## C38-type MnAlGe (100) surface, 9.6 Å thick film
DFT (LDA) results
DOS within ~0.2 eV of E$_{F}$: 0.557 states/eV per atom
spin polarization near the Fermi level: -11.96 %
largest local magnetic moment (spin contribution): 3.013 Bohr magnetons

## CsRbPtI6 [F-43m]
PET-MAD-S 1.6 (machine-learned potential) results
volume per atom: 41.4 A^3/atom

## Cd2 Hg1 S1 Se2 [P3m1, trigonal]
PET-OMat-S (machine-learned potential) results
single-crystal elastic constant C44: 13.62 GPa
maximum phonon frequency at Γ (simulation cell): 263.2 1/cm
ΔE$_{mix}$ vs. P3m1 Cd$_{2}$HgS$_{3}$ and P3m1 Cd$_{2}$HgSe$_{3}$: -1.495 meV atom⁻¹
Hill-averaged Poisson ratio: 0.347
polycrystalline longitudinal sound velocity: 3.351 km/s
transverse acoustic velocity v$_{T}$ in polycrystalline form: 1.624 km/s

## Ba1 Br1 I1, neutral vacant Br site (Vac$_\text{Br}$) in a sheet, 36 atoms per supercell
DFT-PBEsol results
remark: doubtful
CBM depth below vacuum: 2.93 eV

## Bi3 S2 Sb1 Se3 Te1 [Cm, monoclinic]
rev-vdW-DF2 results
ΔE$_{mix}$ vs. Cm Bi$_{3}$SbS$_{2}$Te$_{4}$ and Cm Bi$_{3}$SbS$_{2}$Se$_{4}$: -9.390 meV atom⁻¹

## F6 K1 Na1 Ni1 [F$\bar{4}$3m, cubic]
DFT-PBE results
remark: doubtful: the cell and its end members may not have kept one structure
ΔE$_{mix}$ vs. Fm$\bar{3}$m K$_{2}$NiF$_{6}$ and Fm$\bar{3}$m Na$_{2}$NiF$_{6}$: 11.07 meV atom⁻¹

## 2H-MoS$_{2}$ [P6$_{3}$/mmc, hexagonal], As at the S position (As$_\text{S}$), +1.5% biaxial strain in the (0001) plane, 1/16 doping
DFT (LDA) results
remark: doubtful: it includes the strain energy of another functional's geometry
substitution energy: 2.03 eV

## Li11 Mg1 [P$\bar{6}$m2, hexagonal], Cd at the Li position (Cd$_\text{Li}$) (site 4 of 6), site fraction 1/44
DFT-r2SCAN results
DOS within ~0.4 eV of E$_{F}$: 0.396 states/eV per atom

## Al1 As2 Ga2 P1 (11$\bar{2}$0) surface [P3m1, trigonal], 8.0 Å thick film
DFT-PBEsol results
E$_{vac}$ − E$_{VBM}$: 5.25 eV

## ordered Hf$_{0.5}$Ti$_{0.5}$Si (010) surface [P2$_{1}$/m, monoclinic], 3.7 Å thick film
DFT-PBEsol results
electron work function: 4.19 eV

## Ga2TeSe, neutral Ga vacancy (next to 1 Ga and 3 Se) in a sheet, 64-atom cell, from the pure elements
MACE-MPA-0+D3(BJ) (machine-learned potential) results
formation energy E$_{f}$: 1.73 eV

## Fe4Te7S [R3]
DFT (LDA) results
remark: doubtful: it includes the strain energy of another functional's geometry
ΔE$_{mix}$ vs. Pa$\bar{3}$ FeTe$_{2}$ and Pa$\bar{3}$ FeS$_{2}$: 70.36 meV atom⁻¹

## FeGa2S4, Sb substituting for Fe in a sheet, 1 in 4
DFT-PBEsol results
cell parameter a: 3.670 Å
out-of-plane distance between the outermost atoms: 9.236 Å
mean dopant-site bond length (CN = 6): 2.641 Å
areal strain based on area per atom: 3.790 %

## Hf6C5 [C2/m], (110) surface, 9.4 Å film
DFT-PBE results
surface energy σ: 2.69 J/m²

## Ag1 Cu1 Sn1 [I4/mmm, tetragonal], Au at the Cu position (Au$_\text{Cu}$), 10% Au doping
DFT-r2SCAN results
cell parameter a: 4.197 Å
cell length c: 12.72 Å
mean dopant-site bond length (CN = 12): 2.864 Å
change in average atomic volume: 1.396 %

## Ba2ZnGe2O7 [P-421m], neutral Ge interstitial, 24-atom cell, from the pure elements
DFT-PBEsol results
formation energy E$_{f}$: 3.01 eV

## Ge3 La2 Pd4 Zn3 [P6/mmm, hexagonal]
PET-OMat-S (machine-learned potential) results
ΔE$_{f}$: -0.64 eV atom⁻¹

## InAlPSb [P3m1]
DFT-PBE results
DOS within ~0.2 eV of E$_{F}$: 0.081 states/eV per atom
G$_{VRH}$: 25.24 GPa
E$_{VRH}$: 64.98 GPa
single-crystal elastic constant C11: 83.38 GPa
single-crystal elastic constant C12: 36.22 GPa
single-crystal elastic constant C13: 27.20 GPa

## Ni1 Si2 Ti1 (100) surface [Pmn2$_{1}$, orthorhombic], 3.8 Å thick film
DFT (LDA) results
DOS within ~0.2 eV of E$_{F}$: 0.560 states/eV per atom

## S5 Se1 Sn3 [P3m1, trigonal], Bi at the S position (Bi$_\text{S}$) (site 2 of 5), site fraction 1/20
PBE+D3(BJ) results
calculated energy gap between occupied and unoccupied states: 0.000 eV

## As1 P1 Si1 Zn1, slab model of the (11$\bar{2}$0) surface, thickness ≈ 8 Å, indices referred to the ordered cell, Bi substituted for the outermost As
DFT-PBEsol results
E$_{vac}$ − E$_{VBM}$: 4.03 eV

## As2 Cd2 O7, slab model of the (110) surface, with a thickness of about 11 Å
PBE0@PBE results
CBM depth below vacuum: 4.50 eV

## Al2 Ni1 (001) surface [Immm, orthorhombic], 8.0 Å thick film
DFT-PBE results
electron work function: 4.13 eV

## CdCl2 [P-4m2], sheet, 1 layer
DFT (LDA) results
E$_{vac}$ − E$_{VBM}$: 7.79 eV

## beta-Co (110) surface, 3.7 Å thick film
DFT-PBEsol results
surface energy σ: 2.90 J/m²
experiment: Co (Fm-3m): mean surface energy = 1.95 J/m² (solid-vapour, near melting point)

## Mo1 S2 Se2 W1 [Pm, monoclinic], atomically thin sheet, 1 layer thick
DFT (LDA) results
remark: doubtful
CBM depth below vacuum: 3.83 eV

## Br1 O1 Ti1 [Pmmn, orthorhombic]
SevenNet-l3i5 (machine-learned potential) results
remark: doubtful: it includes the strain energy of another functional's geometry
ΔE$_{f}$: -2.18 eV atom⁻¹

## C1 N3 Zr4 [C2/m, monoclinic], neutral C-on-N antisite defect (C$_\text{N}$) (site 2 of 2), 32 atoms per supercell
DFT-r2SCAN results
DOS within ~0.4 eV of E$_{F}$: 0.267 states/eV per atom

## C1 Ge2 O2 [I$\bar{4}$m2, tetragonal]
PBE+D3 results
ΔE$_{f}$: -0.61 eV atom⁻¹

## Al2 La1 [I4$_{1}$/amd, tetragonal]
DFT-PBE results
volume per atom: 22.5 A^3/atom

## HfZr2SnS8 [Cm], sheet, 2 layers
r2SCAN+rVV10 results
CBM depth below vacuum: 5.61 eV

## ordered RbBr$_{0.5}$I$_{0.5}$ (110) surface [P4/mmm, tetragonal], 17.7 Å thick film
PBE+D4 results
CBM depth below vacuum: 1.63 eV